{"compound": "ThCr2Si2-type SrCo2P2(101)", "system": "7.1 Å film", "method": "PET-OMat-S (machine-learned potential)", "surface energy γ [J/m²]": 1.06}
{"compound": "MgZn4S4Se(11-20)", "space_group": "R3m, no. 160", "system": "5.9 Å film", "method": "PET-MAD-S 1.6+D3(BJ) (machine-learned potential)", "surface energy γ [J/m²]": 0.66}
{"compound": "AgCuGa2Se4", "space_group": "I-4", "system": "Cd substituting for Ag, 1 in 4", "method": "optB86b-vdW", "remark": "doubtful: it includes the strain energy of another functional's geometry", "ΔE_sub [eV]": 0.13}
{"compound": "GeSi2N4", "space_group": "Cc, no. 9", "system": "neutral vacancy on the N sublattice (VN) (site 1 of 4), 28-atom cell", "method": "PBEsol", "total spin moment ms of the cell [μB]": 0.999, "maximum site-projected spin moment [μB]": 0.132}
{"compound": "GeSi4C", "space_group": "P3m1, no. 156", "system": "neutral vacancy on the Si sublattice (VSi) (site 4 of 4), 24-atom cell", "method": "r²SCAN+rVV10", "remark": "doubtful", "density of states within about 0.4 eV of the Fermi energy [states/eV per atom]": 0.201}
{"compound": "indium aluminum gallium arsenide In3Al3Ga2As8", "space_group": "Pm, no. 6", "method": "r2SCAN", "average electron effective mass [m₀]": 0.09}
{"compound": "AgAl5", "space_group": "P2/m", "system": "(001) surface, 20.8 Å film", "method": "LDA", "remark": "doubtful", "density of states within about 0.2 eV of the Fermi energy [states/eV per atom]": 0.361}
{"compound": "Bi2GaSbTe6", "space_group": "Cm, no. 8", "method": "PBEsol", "remark": "doubtful: the cell and its end members may not have kept one structure", "alloy formation enthalpy from the C2/m parent compounds BiSbTe3 and BiGaTe3 [meV atom⁻¹]": 7.929}
{"compound": "ordered GaP0.5As0.5", "space_group": "P3m1, no. 156", "method": "PBEsol", "cell parameter a [Å]": 3.909, "c lattice constant [Å]": 6.447}
{"compound": "barium lead titanium oxide BaPbTi2O6", "space_group": "I4mm, no. 107", "system": "F substitutional on O (FO) (next to 1 Ti), 1 in 18", "method": "PBE", "cell parameter a [Å]": 5.626, "c lattice constant [Å]": 8.345, "d_avg (doped site to nearest atom) [Å]": 2.158, "ΔV_atom/V_atom [%]": -6.025}
{"compound": "B2 MgY(110)", "space_group": "Pm-3m, no. 221", "system": "16.1 Å film", "method": "PBE", "surface energy γ [J/m²]": 0.97}
{"compound": "CsTlClI", "space_group": "P4mm", "system": "(110) surface, 3.5 Å film", "method": "LDA", "remark": "doubtful: it includes the strain energy of another functional's geometry", "surface energy γ [J/m²]": 0.17}
{"compound": "In4TeSSe2", "space_group": "Cm, no. 8", "method": "PBE+D3(BJ)", "mean interatomic distance between tellurium and its 3 nearest neighbouring atoms [Å]": 2.813, "mean interatomic distance between sulfur and its 3 nearest neighbouring atoms [Å]": 2.576}
{"compound": "InGaN2", "space_group": "Cm", "method": "PET-OMat-S (machine-learned potential)", "heat of formation [eV per atom]": -0.20}
{"compound": "ordered Si1.5Ge0.5C", "space_group": "Pmm2, no. 25", "system": "In substitutional on Si (InSi) (site 2 of 4), 1 in 12", "method": "PET-OMAD-S (machine-learned potential)", "ΔE_sub [eV]": 0.50}
{"compound": "Co-Pd-Ni compound CoPd2Ni", "space_group": "Pmmm, no. 47", "method": "LDA", "density of states within about 0.2 eV of the Fermi energy [states/eV per atom]": 1.246, "average vF [10⁵ m/s]": 2.747, "spin polarization near the Fermi level [%]": -67.84, "maximum site-projected spin moment [μB]": 1.868}